How well do first-principles methods describe Mg3(PO4)2·8H2O (C2/c)?

Density. Calculations give 2.22 g/cm³ with r²SCAN+rVV10. Experiment gives 2.17 g/cm³ (bobierrite, calculated from X-ray cell), 2.195 g/cm³ (bobierrite), 2.2 g/cm³ (bobierrite) and 2.19 g/cm³ (bobierrite).